Calculated properties

- Ti₆NiAs₂ (P6̄2m, No. 189): LDA DOS near EF (about ±0.2 eV) 0.804 states/eV per atom
- PtNiGe₂Si₂ (R3̄m, No. 166): PBEsol DOS near EF (about ±0.2 eV) 0.340 states/eV per atom
- Pd₅CdAs (P4/mmm, No. 123): vdW-DF-C09 DOS near EF (about ±0.2 eV) 0.336 states/eV per atom
- PtNO2F6 (Cmmm), at 4.5 GPa: LDA DOS near EF (about ±0.2 eV) 0.710 states/eV per atom, spin polarization ratio near the Fermi energy -45.69 %, largest atomic spin magnetic moment 0.406 Bohr magnetons
- CuTiSn (P6₃mc, No. 186): TM DOS near EF (about ±0.2 eV) 0.542 states/eV per atom
- Al₃Ni₂ (Immm, No. 71), (100) plane strained biaxially by +1%: HSE06 (remark: doubtful: it relaxed to a cell whose proportions differ from the given one's by over 8%) DOS near EF (about ±0.2 eV) 0.293 states/eV per atom, E_strained − E_unstrained 1.069 meV/atom, average in-plane stress (tensile positive) 1.249 GPa
- Ni₂SnSb (P6̄m2, No. 187), (0001) plane strained biaxially by +1.2%: vdW-DF3-opt2 DOS near EF (about ±0.2 eV) 0.508 states/eV per atom, average band velocity magnitude at EF 6.443 10⁵ m/s, E_strained − E_unstrained 2.502 meV/atom, average in-plane stress (tensile positive) 2.222 GPa
- WCuNi2 (I-4m2), on the lattice of WPtNi2: PBEsol DOS near EF (about ±0.2 eV) 0.982 states/eV per atom, average band velocity magnitude at EF 2.094 10⁵ m/s, largest atomic spin magnetic moment 0.000 Bohr magnetons
- RhSn₂ (I4/mcm, No. 140): PBEsol DOS near EF (about ±0.2 eV) 0.384 states/eV per atom, ħω_p (directional average) 4.952 eV, Drude plasma frequency for light polarized in the basal plane 5.319 eV, bare c-axis plasma frequency ωp,c 4.120 eV, ρ × λ (directional average) 15.10 10⁻¹⁶ Ω m², in-plane ρ0 × λ (⊥ c) 13.45 10⁻¹⁶ Ω m²
- SrIr₃Ga₂ (P6/mmm, No. 191): SCAN+rVV10 (remark: doubtful) DOS near EF (about ±0.2 eV) 0.508 states/eV per atom
- Sc₂Si (P6̄2m, No. 189): OFR2 DOS near EF (about ±0.2 eV) 1.203 states/eV per atom
- FeGaPb (F4̄3m, No. 216): LDA (VWN) (remark: not the ground state) DOS near EF (about ±0.2 eV) 1.473 states/eV per atom, average band velocity magnitude at EF 2.683 10⁵ m/s, spin polarization ratio near the Fermi energy -70.06 %, largest atomic spin magnetic moment 1.891 Bohr magnetons
- MgIrAgIn (F4̄3m, No. 216): r²SCAN DOS near EF (about ±0.2 eV) 0.379 states/eV per atom, average band velocity magnitude at EF 8.353 10⁵ m/s, ħω_p (directional average) 6.810 eV, ρ × λ (directional average) 9.920 10⁻¹⁶ Ω m²
- BaMgGaSn₂ (I4̄m2, No. 119): HSE06 DOS near EF (about ±0.2 eV) 0.431 states/eV per atom
- Hf₄CO₃ (P4/mmm, No. 123), in the Hf₄CN₃ lattice: PBEsol DOS near EF (about ±0.2 eV) 0.401 states/eV per atom
- Sn₂Se (P6₃/mmc, No. 194): r²SCAN DOS near EF (about ±0.2 eV) 0.420 states/eV per atom
- Hf2CrMn3 (R-3m), +1.5% uniaxial strain along [1-100]: r²SCAN+rVV10 (remark: doubtful) DOS near EF (about ±0.2 eV) 0.640 states/eV per atom, spin polarization ratio near the Fermi energy 1.08 %, largest atomic spin magnetic moment 2.821 Bohr magnetons
- Mg₇Ga (P6̄m2, No. 187): r²SCAN DOS near EF (about ±0.2 eV) 0.389 states/eV per atom
- CsRbAuF6 (Cm), +2% biaxial strain in the (010) plane: r²SCAN+SOC (remark: doubtful: the average over energy may be far from the value at the Fermi level itself, and can even change the other way) DOS near EF (about ±0.2 eV) 0.603 states/eV per atom
- In4C3 (R-3m): HSE06 DOS near EF (about ±0.2 eV) 0.013 states/eV per atom
- orthorhombic NiGe, (001) plane strained biaxially by -3%: LDA DOS near EF (about ±0.2 eV) 0.375 states/eV per atom
- W₄TiC₅ (P6̄m2, No. 187): HSE06 DOS near EF (about ±0.2 eV) 0.207 states/eV per atom, spin polarization ratio near the Fermi energy 32.68 %, largest atomic spin magnetic moment 0.380 Bohr magnetons
- 3R-TaS₂, uniaxial strain ε = -3% along [0001]: optB88-vdW DOS near EF (about ±0.2 eV) 0.812 states/eV per atom, average band velocity magnitude at EF 2.555 10⁵ m/s, E_strained − E_unstrained 3.621 meV/atom, uniaxial stress (+ tensile, − compressive) -2.090 GPa
- BaCrNiAs2 (I-4m2): r²SCAN+rVV10 (remark: doubtful) DOS near EF (about ±0.2 eV) 0.325 states/eV per atom, spin polarization ratio near the Fermi energy 96.52 %, largest atomic spin magnetic moment 2.833 Bohr magnetons
- purple plague (AuAl₂) (Fm3̄m, No. 225), (001) plane strained biaxially by +2.4%: PBEsol DOS near EF (about ±0.2 eV) 0.307 states/eV per atom, average band velocity magnitude at EF 10.55 10⁵ m/s, E_strained − E_unstrained 7.982 meV/atom, average in-plane stress (tensile positive) 3.123 GPa
- Sr4ZnIn (P4/mmm), +2.4% uniaxial strain along [001], other dimensions held: HSE06 DOS near EF (about ±0.2 eV) 0.730 states/eV per atom, E_strained − E_unstrained 1.880 meV/atom, uniaxial stress (+ tensile, − compressive) 0.670 GPa
- Ti7AlN2 (Fm-3m): PBEsol DOS near EF (about ±0.2 eV) 0.994 states/eV per atom, polycrystalline shear modulus in the Voigt-Reuss-Hill approximation 82.62 GPa, VRH Young's modulus 214.0 GPa, stiffness matrix element C11 284.8 GPa, stiffness matrix element C12 118.4 GPa, stiffness matrix element C44 82.26 GPa
- MoAs (P6₃/mmc, No. 194): r²SCAN DOS near EF (about ±0.2 eV) 0.458 states/eV per atom
- Ba₃InO (Pm3̄m, No. 221): LAK DOS near EF (about ±0.2 eV) 0.984 states/eV per atom
- TaW₃Mo₄ (Pmmm, No. 47), (100) plane strained biaxially by +1.5%: OFR2 DOS near EF (about ±0.2 eV) 0.540 states/eV per atom
- MnVF6 (R-3): r²SCAN+rVV10 DOS near EF (about ±0.2 eV) 0.467 states/eV per atom, spin polarization ratio near the Fermi energy 100 %, largest atomic spin magnetic moment 4.132 Bohr magnetons
- Mg₅PdSn (P4/mmm, No. 123): r²SCAN+SOC DOS near EF (about ±0.2 eV) 0.260 states/eV per atom